{"compound": "thallium tetracyanoborate", "space_group": "#15", "system": "neutral nitrogen-on-boron antisite, calculated in a cell of 40 atoms", "method": "DFT-HSE06", "mean outward shift of the defect site's first shell of neighbours [Å]": 0.088, "largest shift of a host atom [Å]": 1.039}
{"compound": "Sn3Ge2SiN8", "space_group": "R3m", "system": "neutral N vacancy (site 4 of 4), 56-atom cell", "method": "GAM", "remark": "doubtful: the moment doesn't fit the electron count, so bands are partly filled on this k-mesh", "calculated widest gap near the Fermi level [eV]": 0.820, "calculated gap between filled and empty levels [eV]": 0.000}
{"compound": "CsCdZn3As3", "space_group": "Pmm2", "method": "PBE0", "calculated widest gap near the Fermi level [eV]": 1.270, "calculated gap between filled and empty levels [eV]": 1.270}
{"compound": "Ta3TiC3Si", "space_group": "#8", "method": "DFT-r2SCAN", "remark": "without LO-TO splitting", "highest zone-center phonon frequency [cm⁻¹]": 743}
{"compound": "ScZnSn", "space_group": "#62", "method": "DFT-PBEsol", "formation energy [eV per atom]": -0.49}
{"compound": "KTaO3", "space_group": "Pm-3m", "system": "neutral O interstitial, 40-atom cell", "lab value": "KTaO3 (Pm-3m): band gap 3.6 eV (n-type)", "method": "HLE17", "calculated widest gap near the Fermi level [eV]": 1.931, "calculated gap between filled and empty levels [eV]": 1.931}
{"compound": "IrSb (11-20) surface", "space_group": "#194", "system": "10.0-Å-thick slab", "method": "DFT-PBEsol", "work function [eV]": 4.93}
{"compound": "Mo2Se3Te", "space_group": "#6", "system": "atomically thin sheet, 1-layer-thick film", "method": "MACE-MPA-0 (machine-learned potential)", "remark": "doubtful: it includes the strain energy of another functional's geometry", "formation energy [eV per atom]": -0.52}
{"compound": "LuScS2Br2", "space_group": "#25", "system": "atomically thin sheet, 2-layer", "method": "rev-vdW-DF2", "remark": "doubtful", "electron affinity [eV]": 4.75}
{"compound": "CaPS3", "space_group": "#12", "system": "atomically thin sheet, 2-layer", "method": "HSE06+D3(BJ)", "electron affinity [eV]": 3.90}
{"compound": "La6SnBi", "space_group": "#123", "system": "substitutional indium on the tin site, substitution level 1/4", "method": "DFT-r2SCAN", "lattice constant a [Å]": 5.058, "lattice constant c [Å]": 10.12, "mean distance from the doped site to its 12 nearest neighbours [Å]": 3.584, "change in volume per atom [%]": 0.212}
{"compound": "Pt6Ni2Al", "system": "(001)-cut slab, around 8 Å in thickness, indices relative to the ordered structure's axes, outermost Pt exchanged for Rh", "method": "DFT-HSE06", "calculated band gap [eV]": 0.00}
{"compound": "Sc8MnFeAl6", "space_group": "#139", "method": "mBEEF", "net magnetic moment [μB per atom]": 0.26}
{"compound": "Sc3FeC3", "space_group": "Cmcm", "system": "Pt substituting for Fe, 1 in 4", "method": "PET-OMat-S (machine-learned potential)", "substitution energy [eV]": 0.37}
{"compound": "Sc3Au2CuZn3", "space_group": "#157", "system": "neutral hydrogen at an interstitial site, supercell size: 27 atoms, reference: pure elements", "method": "DFT-PBEsol", "formation energy [eV]": -0.20}
{"compound": "ZrRuCoGa (110) surface", "space_group": "#216", "system": "4.3-Å-thick slab", "method": "DFT-PBEsol", "density of states within about 0.2 eV of the Fermi level [states/eV per atom]": 0.937}
{"compound": "gallium(II) sulfide", "space_group": "#12", "method": "r2SCAN+D3(BJ)", "hole mass (harmonic mean over directions) [m_e]": 0.777}
{"compound": "Ga4AlN4P", "space_group": "#44", "system": "neutral nitrogen-on-phosphorus antisite, supercell size: 50 atoms, reference: pure elements", "method": "DFT-r2SCAN", "formation energy [eV]": -1.89}
{"compound": "Mo2Si", "space_group": "P-31m", "method": "mBEEF", "reflectance at 589 nm [%]": 55.84, "refractive index at 589 nm": 4.842, "extinction coefficient at 589 nm": 3.120, "refractive index at 193 nm": 1.149, "extinction coefficient at 193 nm": 2.544}
{"compound": "Ta2Sn3SSe9", "space_group": "#156", "method": "r2SCAN+D3(BJ)", "lattice constant a [Å]": 3.680, "lattice constant c [Å]": 30.95}
{"compound": "NaOsOCl4", "space_group": "C2/m", "method": "optB88-vdW", "remark": "doubtful: it includes the strain energy of another functional's geometry", "formation energy [eV per atom]": -1.26}
{"compound": "V2NiCu (110) surface", "space_group": "#123", "system": "3.5-Å-thick slab", "method": "r2SCAN+rVV10", "work function [eV]": 4.23}
{"compound": "Sc5Co2Te", "space_group": "Fmmm", "system": "neutral Sc-on-Co antisite, 32-atom cell, from the pure elements", "method": "DFT-r2SCAN", "formation energy [eV]": 1.92}
{"compound": "BaCa2Zn2Ga2 (11-20) surface", "space_group": "#166", "system": "6.8-Å-thick slab", "method": "DFT-HSE06", "work function [eV]": 3.05}